## InAlS3 [R-3, No. 148]
GGA-PBE results
direction-averaged hole mass mh (harmonic mean): 0.712 mₑ